[ωB97M-V//ωB97X-D3(BJ)] reactant-side complex in the gas-phase protolytic ligand exchange TiI4 + CH3CH(CH3)OH → Ti(CH3CH(CH3)O)I3 + HI, singlet state (remark: not checked against measurements): ΔH_298 with respect to the isolated reactants = -53.1 kJ/mol
[PBE0-D3(BJ)//ωB97X-D3(BJ)] intermediate of the gas-phase ligand exchange IrCp(CO)2 + AlCl3 → IrCl(CO)2 + AlCpCl2, in the singlet state, with the new bonds and those yet to be cleaved (remark: not checked against measurements): ΔH_298 with respect to the isolated reactants = -24.9 kJ/mol
[r2SCAN-D4//ωB97X-D3(BJ)] reactant complex of the gas-phase oxidative addition Rh(Me-amd)(CO)2 + HCl → RhH(Me-amd)Cl(CO)2, singlet; Me-amd: N,N'-dimethylacetamidinate (remark: not checked against measurements): ΔH_298 with respect to the isolated reactants = -36.7 kJ/mol
[ωB97M-V//ωB97X-D3(BJ)] the reactant complex of the gas-phase protolysis MoH2Cp2 + HI → MoHCp2I + H2, singlet (remark: not checked against measurements): ΔH_298 with respect to the isolated reactants = -27.5 kJ/mol
[r2SCAN-D4//ωB97X-D3(BJ)] the reactant complex of the gas-phase protolysis TaF5 + HCl → TaClF4 + HF, singlet (remark: not checked against measurements): ΔH_298 with respect to the isolated reactants = -26.5 kJ/mol
[ωB97M-V//ωB97X-D3(BJ)] product complex for the gas-phase ligand-exchange reaction IrCl(CO)3 + BH3 → IrH(CO)3 + BH2Cl, singlet state (remark: not checked against measurements): ΔH_298 with respect to the isolated reactants = -95.3 kJ/mol
[PBE0-D3(BJ)//ωB97X-D3(BJ)] intermediate of the gas-phase ligand exchange Al(CH3CH(CH3)O)(CH3)2 + Zn(C2H5)2 → Al(C2H5)(CH3)2 + Zn(CH3CH(CH3)O)(C2H5), in the singlet state, with the new bonds and those yet to be cleaved (remark: not checked against measurements): ΔH_298 with respect to the isolated reactants = -88.4 kJ/mol
[PW6B95-D3(BJ)//ωB97X-D3(BJ)] the product complex of the gas-phase ligand exchange InCl3 + BH3 → InHCl2 + BH2Cl, singlet (remark: not checked against measurements): ΔH_298 with respect to the isolated reactants = -81.3 kJ/mol
[PBE0-D3(BJ)//ωB97X-D3(BJ)] reactant complex of the gas-phase abstraction Ni(acac)2 + CH3 → Ni(CH3C(O)CHC(CH2)O)(acac) + CH4, quartet; acac: acetylacetonate (remark: not checked against measurements; a ground state's spin is unsure): ΔH_298 with respect to the isolated reactants = -8.2 kJ/mol
[PW6B95-D3(BJ)//ωB97X-D3(BJ)] reactant complex of the gas-phase oxidative addition Ir(acac)(CO) + SiH2Cl2 → Ir(SiH2Cl)(acac)Cl(CO), singlet; acac: acetylacetonate (remark: not checked against measurements): ΔH_298 with respect to the isolated reactants = -104.9 kJ/mol
[ωB97M-V//ωB97X-D3(BJ)] the product complex of the gas-phase abstraction TaH3Cp2 + OH → TaH2Cp2 + H2O, doublet (remark: not checked against measurements; strong spin-orbit coupling is left out): ΔH_298 with respect to the isolated reactants = -254.8 kJ/mol
[ωB97M-V//ωB97X-D3(BJ)] the reactant complex of the gas-phase reaction HfCp2Cl2 + Si(OH)(CH3)(OSiH3)2 → Hf(OSi(CH3)(OSiH3)2)Cp2Cl + HCl, singlet; second reactant: a molecular model of a silanol beside a methyl; surface modeled: a low-k organosilicate (remark: not checked against measurements): ΔH_298 with respect to the isolated reactants = -43.4 kJ/mol
[PW6B95-D3(BJ)//ωB97X-D3(BJ)] reactant complex of the gas-phase ligand exchange IrCp(CO)2 + AlH3 → IrH(CO)2 + AlH2Cp, singlet state (remark: not checked against measurements): ΔH_298 with respect to the isolated reactants = -79.4 kJ/mol
[PBE0-D3(BJ)//ωB97X-D3(BJ)] product complex for the gas-phase ligand-exchange reaction NiCl2 + AlH3 → NiHCl + AlH2Cl, multiplicity = 3 (remark: not checked against measurements): ΔH_298 with respect to the isolated reactants = -186.3 kJ/mol
[PBE0-D3(BJ)//ωB97X-D3(BJ)] reactant complex of the gas-phase abstraction Ru(dmbd)(CO)3 + Cl → Ru(CH3C(CH2)C(CH2)CH2)(CO)3 + HCl, doublet; dmbd: 2,3-dimethylbutadiene (remark: not checked against measurements): ΔH_298 with respect to the isolated reactants = -131.9 kJ/mol
[PW6B95-D3(BJ)//ωB97X-D3(BJ)] entrance-channel complex of the gas-phase W(CO)5 + HI → WHI(CO)5 oxidative addition, singlet state (remark: not checked against measurements): ΔH_298 with respect to the isolated reactants = -80.2 kJ/mol